| Formula | Space group | System | Theory | Remark | Result |
|---|---|---|---|---|---|
| Zn-doped InP (10^16.72 cm⁻³) grown at 850 °C with an anion share of 0.55 | - | - | r2SCAN | an upper limit | log10 of the compensating charge per cm³ 12 |
| Ba2LaYPd4 intermetallic | Pmm2, #25 | - | r2SCAN | - | density 6.96 g/cm³; energy above competing phases 26 meV/atom; cohesive energy 4.28 eV/atom; states at Fermi level 0.60 per eV per atom |
| LiGaP2S6 | P312 | - | HSE06 | - | calculated least direct gap 2.77 eV |
| dysprosium bismuth oxide DyBi3O6 | R-3, #148 | - | r2SCAN | - | volume 17.3 Å³/atom |
| PtCu intermetallic | P4/mmm, #123 | - | PBE | - | volume 13.9 Å³/atom |
| aluminum rhodium vanadium oxide AlRh2V3O12 | C2/m, #12 | - | r2SCAN | - | net moment 0.00 μB/atom |
| lanthanum nickel tin germanide LaNiSnGe2 | I4mm, #107 | - | r2SCAN | - | density 7.44 g/cm³; cohesive energy 4.47 eV/atom; states at Fermi level 0.248 per eV per atom |
| RbAu(IO3)4 | C2 | - | r2SCAN | - | energy of formation -0.46 eV/atom |
| lithium calcium oxide Li2CaO2 | Pnma, #62 | - | DD-r2SCANH | - | excess of the least direct gap over the band gap by DD-r2SCANH 0.00 eV |
| cubic perovskite strontium lithium hydride | - | element: H, temperature: 600, vacancies: 2 | PET-MAD, by classical dynamics | - | log10 of H's tracer diffusion coefficient (or its upper limit) at 600 K with 2% of its sites empty, in dynamics under a universal potential -6.31 cm²/s; log10 of H's ionic conductivity (or its upper limit) at 600 K with 2% of its sites empty, in dynamics under a universal potential -1.07 S/cm; activation energy of H's diffusion with 2% of its sites empty, in dynamics under a universal potential 0.33 eV |
| Pb3Br2F4 | I4/mmm, #139 | - | HSE06 | - | calculated band gap 3.97 eV |
| Ge3SiO8 | P21/c | gap: HSE06, wavelength: 589, thickness: 500 | r2SCAN with independent particles and HSE06's gap, at long wavelengths | - | long-wave refractive index by independent particles 1.87; long-wave birefringence by independent particles 0.082 |
| AcIrGaSn2 intermetallic | P4/nmm, #129 | - | r2SCAN | - | net moment 0.00 μB/atom |
| indium oxychloride | P4/nmm, #129 | (001)-oriented surface | r2SCAN | - | semilocal ionisation energy 8.47 eV; semilocal electron affinity 6.40 eV |
| tin disulfide | P42/nmc, #137 | - | r2SCAN+rVV10 | - | volume 25.8 Å³/atom |
| Rh2CdGe | P4/mmm | (001) surface | r2SCAN | - | work function 3.79 eV |
| (0001) surface of osmium strained by +2% and held at 25 °C under a pressure of 10000 Pa | - | - | PBE | counted from water less hydrogen | energy of adsorbed O -0.21 eV |
| Sr2OI2 | Ibam, #72 | - | HSE06 | - | calculated band gap 4.43 eV |
| diaspore (aluminium oxyhydroxide) | Pnma, #62 | - | DD-r2SCANH | - | excess of the least direct gap over the band gap by DD-r2SCANH 0.00 eV |
| LaThTc3Os intermetallic | P-3m1, #164 | - | PBE | - | energy of formation -0.08 eV/atom |
| LiSnBr3 | R3c | - | r2SCAN+rVV10 | - | volume 28.8 Å³/atom |
| CsC6 | P63/mmc | - | r2SCAN+rVV10 | - | volume 13.5 Å³/atom |
| TiSiSe | P4/nmm, #129 | - | r2SCAN+rVV10 | - | net moment 0.00 μB/atom |
| thorium gallium arsenide Th2GaAs | P4/mmm, #123 | (001)-oriented surface | RPBE | - | adsorption energy of H by RPBE -0.41 eV; adsorption energy of O by RPBE -1.98 eV; adsorption energy of H less that of O by RPBE 1.57 eV |
| BiBrCl6 | C2, #5 | - | vdW-DF3-opt2 | - | energy of formation -0.57 eV/atom |
| rubidium indium bromide RbInBr2 | I41/amd, #141 | - | r2SCAN+rVV10 | - | energy of formation -1.32 eV/atom |
| HfO2: polar orthorhombic HfO2 with 1 C and 1 La added, and 1 Hf and 2 O removed, in charge state +1, structure 758e4f | - | - | PBEsol | - | energy from the start -0.71 eV |
| RbNa2Bi intermetallic | Fm-3m, #225 | - | HSE06 | - | calculated least direct gap 0.51 eV |
| TlCu5Se3 | P21/m | - | PBEsol | - | volume 18.1 Å³/atom |
| zirconium nickel silicide ZrNi2Si2 | I4/mmm, #139 | H interstitial defect | r2SCAN | - | binding energy of one added H atom -0.65 eV; volume that one added H atom takes up 2.3 Å³; change of the cell's net moment with one H atom added 0.00 μB |
| RaNi2Si2 | Cmcm | - | r2SCAN+rVV10 | - | volume 20.3 Å³/atom |
| LuOBr | P4/nmm | - | r2SCAN+rVV10 | - | density 7.74 g/cm³; energy above competing phases 13 meV/atom; cohesive energy 6.15 eV/atom |